First-principles data

Pd3Rb2S4 in Fddd by r2SCAN shifted to the HSE06 gap => a-axis refractive index at 589 nm 2.77, RI at 589 nm (along b) 2.77, refractive index n_c at 589 nm 2.96
CsNaSe3V in Cmcm by r2SCAN+rVV10 shifted to the HSE06 gap => a-axis refractive index at 589 nm 2.58, RI at 589 nm (along b) 3.06, refractive index n_c at 589 nm 2.56
NaO6OsSr3 in R-3c by r2SCAN shifted to the HSE06 gap => refractive index at 589 nm (E ⊥ c) 2.14, refractive index n_c at 589 nm 2.16
O4RbSrU in I4mm by r2SCAN+U shifted to the HSE06 gap => refractive index at 589 nm (E ⊥ c) 1.88, refractive index n_c at 589 nm 1.97
C8H10N4NiO6 in P21/c by r2SCAN+rVV10 shifted to the HSE06 gap => n (λ = 589 nm, E at 23° to c) 1.47, RI at 589 nm (along b) 1.79, principal refractive index at 589 nm (31° from a) 1.82
GeO3Sn in P21/c by r2SCAN+rVV10 shifted to the HSE06 gap => refractive index at 589 nm nearly normal to the bc plane 1.95, RI at 589 nm (along b) 1.96, n (λ = 589 nm, E at 7° to c) 1.99
C14H10CdO6 in P2/c by r2SCAN+rVV10 shifted to the HSE06 gap => n (λ = 589 nm, E at 5° to c) 1.60, RI at 589 nm (along b) 1.89, refractive index at 589 nm nearly normal to the bc plane 2.11
LaO6Sr2U in P21/c by r2SCAN+U shifted to the HSE06 gap => n(589 nm) nearly ⊥ ab 1.97, RI at 589 nm (along b) 1.98, principal refractive index at 589 nm (6° from a) 1.99
O4Rb2SrTh in P2/m by r2SCAN shifted to the HSE06 gap => n (λ = 589 nm, E at 37° to c) 1.79, RI at 589 nm (along b) 1.84, principal refractive index at 589 nm (19° from a) 1.86
CrLi2O8P2 in Cc by r2SCAN+U shifted to the HSE06 gap => n (λ = 589 nm, E at 40° to c) 1.81, principal refractive index at 589 nm (31° from a) 2.17, RI at 589 nm (along b) 2.33
Ag2F11La in Ibam by r2SCAN shifted to the HSE06 gap => a-axis refractive index at 589 nm 1.91, RI at 589 nm (along b) 2.23, refractive index n_c at 589 nm 1.86
O4Se4TiY4 in C2/m by r2SCAN shifted to the HSE06 gap => RI at 589 nm (along b) 1.88, n (λ = 589 nm, E at 10° to c) 2.52, refractive index at 589 nm nearly normal to the bc plane 2.60
Cs2K3AuP2 in P63/mmc by r2SCAN+rVV10 shifted to the HSE06 gap => refractive index at 589 nm (E ⊥ c) 2.49, refractive index n_c at 589 nm 3.07
BeOsSi in I4mm by r2SCAN shifted to the HSE06 gap => refractive index at 589 nm (E ⊥ c) 3.97, refractive index n_c at 589 nm 4.06
BiCuO2 in C2/m by r2SCAN shifted to the HSE06 gap => principal refractive index at 589 nm (6° from a) 2.41, n(589 nm) nearly ⊥ ab 2.48, RI at 589 nm (along b) 2.58
CrGa3 in P42/mnm by r2SCAN shifted to the HSE06 gap => refractive index at 589 nm (E ⊥ c) 4.54, refractive index n_c at 589 nm 3.64